First-principles data

## lithium metavanadate (LiVO₃) (space group #15)
DFT (r2SCAN) results
mass density: 2.73 g/cm³
ΔE vs. competing phases: -7 meV atom⁻¹
cohesive energy Ec: 5.48 eV per atom
experiment: density = 3.0005 g/cm³ (monoclinic)

## HfTa6Al (space group Pm-3)
DFT (PBEsol) results
mass density: 15.03 g/cm³
ΔE vs. competing phases: 93 meV atom⁻¹
N(EF): 1.00 per eV per atom

## BaCu₃AuTe₂ (space group #11)
DFT (r2SCAN) results
mass density: 8.19 g/cm³
ΔE vs. competing phases: 94 meV atom⁻¹
cohesive energy Ec: 3.66 eV per atom
N(EF): 0.08 per eV per atom

## BPH₆ (space group #31)
r2SCAN+rVV10 results
mass density: 0.97 g/cm³
ΔE vs. competing phases: 45 meV atom⁻¹
cohesive energy Ec: 3.07 eV per atom

## SrAl₂C₂ (space group #164)
DFT (r2SCAN) results
mass density: 3.90 g/cm³
ΔE vs. competing phases: -4 meV atom⁻¹
cohesive energy Ec: 5.07 eV per atom

## Cs₂HfTaON₃ (space group #61)
DFT (r2SCAN) results
mass density: 6.57 g/cm³
ΔE vs. competing phases: 23 meV atom⁻¹
cohesive energy Ec: 5.70 eV per atom

## Na₂Sn₂O₃ (space group #199)
r2SCAN+rVV10 results
mass density: 4.89 g/cm³
ΔE vs. competing phases: 138 meV atom⁻¹
cohesive energy Ec: 4.09 eV per atom

## CsCo2As2 (space group P-3m1)
DFT (r2SCAN) results
mass density: 5.89 g/cm³
ΔE vs. competing phases: 179 meV atom⁻¹
cohesive energy Ec: 3.37 eV per atom
N(EF): 0.35 per eV per atom

## orthorhombic rhodium germanide
DFT (r2SCAN) results
mass density: 9.63 g/cm³
ΔE vs. competing phases: -59 meV atom⁻¹
cohesive energy Ec: 5.21 eV per atom
N(EF): 0.46 per eV per atom
experiment: density = 9.7 g/cm³ (experimental, not X-ray)

## Li5HfTa6O12F3 (space group P-6c2)
DFT (r2SCAN) results
mass density: 8.62 g/cm³
ΔE vs. competing phases: 167 meV atom⁻¹
cohesive energy Ec: 6.37 eV per atom

## lanthanum antimonide (LaSb) (space group #187)
DFT (r2SCAN) results
mass density: 6.01 g/cm³
ΔE vs. competing phases: 241 meV atom⁻¹
N(EF): 0.04 per eV per atom

## KYHf₃CN₄ (space group #186)
DFT (r2SCAN) results
mass density: 8.82 g/cm³
ΔE vs. competing phases: 48 meV atom⁻¹
cohesive energy Ec: 6.63 eV per atom

## Ba₄Pt₁₁In (space group #166)
DFT (r2SCAN) results
mass density: 11.67 g/cm³
ΔE vs. competing phases: 37 meV atom⁻¹
cohesive energy Ec: 5.28 eV per atom
N(EF): 0.47 per eV per atom

## ScZrN2 (space group P4/mmm)
DFT (r2SCAN) results
mass density: 5.83 g/cm³
ΔE vs. competing phases: -7 meV atom⁻¹
cohesive energy Ec: 6.92 eV per atom
N(EF): 0.21 per eV per atom

## BaLaSn₂SiP₃S₁₂ (space group #1)
SCAN results
mass density: 3.48 g/cm³

## CoNiPt (space group Ama2)
DFT (r2SCAN) results
mass density: 13.99 g/cm³
ΔE vs. competing phases: 48 meV atom⁻¹
cohesive energy Ec: 5.09 eV per atom
N(EF): 0.87 per eV per atom

## ErMn₂H₆ (space group #216)
DFT (r2SCAN) results
mass density: 6.59 g/cm³
ΔE vs. competing phases: -47 meV atom⁻¹

## WBO₄ (space group #38)
DFT (r2SCAN) results
mass density: 7.41 g/cm³
ΔE vs. competing phases: 126 meV atom⁻¹
cohesive energy Ec: 6.50 eV per atom

## Zn3V2O8 (space group Cmce)
DFT (r2SCAN) results
mass density: 4.91 g/cm³
ΔE vs. competing phases: 0 meV atom⁻¹
cohesive energy Ec: 4.96 eV per atom
experiment: density = 5 g/cm³

## Ca₂Al₃ (space group #43)
DFT (r2SCAN) results
mass density: 2.19 g/cm³
ΔE vs. competing phases: 55 meV atom⁻¹
cohesive energy Ec: 3.27 eV per atom
N(EF): 0.46 per eV per atom

## Li₆BeO₄ (space group #137)
DFT (r2SCAN) results
mass density: 2.23 g/cm³
ΔE vs. competing phases: 24 meV atom⁻¹
cohesive energy Ec: 4.38 eV per atom

## Ni₃PtZn₄ (space group #47)
DFT (r2SCAN) results
mass density: 10.71 g/cm³
ΔE vs. competing phases: 17 meV atom⁻¹
N(EF): 0.26 per eV per atom

## TiAlGe (space group #63)
DFT (r2SCAN) results
mass density: 5.20 g/cm³
ΔE vs. competing phases: 46 meV atom⁻¹
cohesive energy Ec: 4.50 eV per atom
N(EF): 0.39 per eV per atom

## Nb₁₂GaGe₃ (space group #202)
DFT (r2SCAN) results
mass density: 8.52 g/cm³
ΔE vs. competing phases: 52 meV atom⁻¹
cohesive energy Ec: 6.04 eV per atom
N(EF): 1.45 per eV per atom

## NiRuAl₂ (space group #123)
DFT (r2SCAN) results
mass density: 7.10 g/cm³
ΔE vs. competing phases: -23 meV atom⁻¹
cohesive energy Ec: 5.31 eV per atom
N(EF): 0.19 per eV per atom

## MnCrN₂ (space group #123)
DFT (r2SCAN) results
mass density: 6.19 g/cm³
ΔE vs. competing phases: 1 meV atom⁻¹
cohesive energy Ec: 4.80 eV per atom
N(EF): 0.16 per eV per atom

## Cd2ZnBe7Te10 (space group Pmm2)
r2SCAN+rVV10 results
mass density: 5.38 g/cm³
ΔE vs. competing phases: 37 meV atom⁻¹
cohesive energy Ec: 3.27 eV per atom

## Hg₅S₄O₁₄ (space group #5)
rev-vdW-DF2 results
mass density: 5.77 g/cm³
ΔE vs. competing phases: 28 meV atom⁻¹

## Ag₃Sn (space group #225)
DFT (r2SCAN) results
mass density: 9.67 g/cm³
ΔE vs. competing phases: 55 meV atom⁻¹
cohesive energy Ec: 2.91 eV per atom
N(EF): 0.22 per eV per atom
experiment: Ag3Sn (Cu3Ti type (oP8), Pmmn): density = 9.93 g/cm³

## ScIr₃B (space group #221)
r2SCAN+rVV10 results
mass density: 15.17 g/cm³
cohesive energy Ec: 7.34 eV per atom
N(EF): 0.41 per eV per atom

## PaMgCSb (space group P4/nmm)
DFT (r2SCAN) results
mass density: 7.62 g/cm³
ΔE vs. competing phases: 30 meV atom⁻¹
cohesive energy Ec: 5.06 eV per atom

## In₁₁S₁₆ (space group #166)
DFT (r2SCAN) results
mass density: 4.56 g/cm³
cohesive energy Ec: 3.48 eV per atom
N(EF): 0.035 per eV per atom